Calculated properties

r²SCAN+rVV10+SOC gives Cu4Ag (space group C2/m, no. 12) a volume of 12.5 Å³/atom.
TASK predicts that Sr3Lu2Ag2O5Se2 (space group I4/mmm) has a mean electron mass of 0.47 m_e.
HSEsol+SOC gives PtSn2 (space group I4/mcm, no. 140) a density of states within about 0.2 eV of the Fermi level of 0.364 states/eV per atom.
GGA-PBEsol predicts that Ga2AlB2N5 (space group R3m, no. 160) has a mean electron mass of 0.41 m_e.
evGW0@PBEsol gives YAuOS (space group Cmme, no. 67) a calculated band gap of 0.84 eV.
rev-vdW-DF2 gives Ta2V3 (space group Fmmm, no. 69) (at a pressure of 4 GPa) a density of states within about 0.2 eV of the Fermi level of 1.355 states/eV per atom.
HSE gives Zr4CN (space group Cmmm, no. 65) (biaxially strained by -2% in the (010) plane) a calculated band gap of 0.00 eV.
HSE12s predicts that Ag2HgGeSSe3 (space group Cm, no. 8) (biaxially strained by -0.5% in the (001) plane) has a calculated smallest direct gap of 0.898 eV.
HSE06+D3(BJ) gives VSTe (space group P-6m2) a calculated band gap of 0.00 eV.
HISS predicts that Zn2Cu (space group P4/nmm) has a calculated band gap of 0.00 eV.
v2-sregTM predicts that V2Zn5Pt (space group C222, no. 21) has a net moment of 0.39 μB/atom.
GGA-PBEsol gives RbMgBi (space group P4/nmm, no. 129) (biaxially strained by -1.5% in the (110) plane) a calculated smallest direct gap of 0.486 eV.